[DFT (PBEsol)] CrB-type scandium monosilicide in #63 (remark: not checked against measurements): electron-phonon coupling constant λ = 0.223, transport electron-phonon coupling constant λ_tr (along a) = 0.243, transport electron-phonon coupling constant λ_tr (along b) = 0.229, transport electron-phonon coupling constant λ_tr (along c) = 0.264, logarithmic average phonon energy ω_log = 27.9 meV
[r2SCAN meta-GGA] vanadium aluminum carbide MAX phase in #194 (remark: not checked against measurements): electron-phonon coupling constant λ = 0.372, transport electron-phonon coupling constant λ_tr (along a) = 0.385, transport electron-phonon coupling constant λ_tr (along c) = 0.364, logarithmic average phonon energy ω_log = 32.3 meV
[r2SCAN meta-GGA] L12 TaRh3 in #221 (remark: not checked against measurements): electron-phonon coupling constant λ = 0.237, transport electron-phonon coupling constant λ_tr = 0.239, logarithmic average phonon energy ω_log = 20.8 meV
[r2SCAN + SOC] Ir (iridium) (remark: not checked against measurements): electron-phonon coupling constant λ = 0.430, transport electron-phonon coupling constant λ_tr = 0.488, logarithmic average phonon energy ω_log = 17.9 meV [expt.: electron–phonon coupling constant = 0.34 (by McMillan's formula)]
[RPBE] ScCu2Si2 in I4/mmm (remark: not checked against measurements): electron-phonon coupling constant λ = 0.172, transport electron-phonon coupling constant λ_tr (along a) = 0.190, transport electron-phonon coupling constant λ_tr (along c) = 0.173, logarithmic average phonon energy ω_log = 21.8 meV
[r2SCAN meta-GGA] half-Heusler MgNiBi (remark: not checked against measurements): electron-phonon coupling constant λ = 0.290, transport electron-phonon coupling constant λ_tr = 0.283, logarithmic average phonon energy ω_log = 14.1 meV
[RPBE] gamma-TiCu in #129 (remark: not checked against measurements): electron-phonon coupling constant λ = 0.290, transport electron-phonon coupling constant λ_tr (along a) = 0.296, transport electron-phonon coupling constant λ_tr (along c) = 0.294, logarithmic average phonon energy ω_log = 18.7 meV
[r2SCAN + SOC] MgAg2In in #225 (remark: not checked against measurements; the lattice has imaginary phonons at 295 K in one or more functionals): electron-phonon coupling constant λ = 0.324, transport electron-phonon coupling constant λ_tr = 0.334, logarithmic average phonon energy ω_log = 7.68 meV